First-principles data

amorphous SiO2 with 1.4 free OH per nm², etch step (*O)SiF3 + HF(g) + H2O(g) → *OH + H2O(g) + SiF4(g) (HF breaking the last Si-O back bond, with H2O as the proton's relay; once the site has reacted with 2 HF), at the Si that starts bonded to F at 1.56, F at 1.57, F at 1.58 and O at 1.59 Å, whose 1.59 Å bond breaks, 1.45 nm² cell | RPBE//r2SCAN+rVV10 (remark: not checked against measurements; one patch of a glass that a learned potential made; one site of one small amorphous model; the surface is metastable, as it has a lower form) | total binding energy of the two coadsorbed reactants relative to the free molecules and surface (negative if bound) -0.40 eV | reaction energy from separated reactants to separated products -0.45 eV | ΔE_rxn from isolated reactants to adsorbed products (before desorption) -0.40 eV | energy cost of releasing both volatile products from the surface into the gas phase -0.05 eV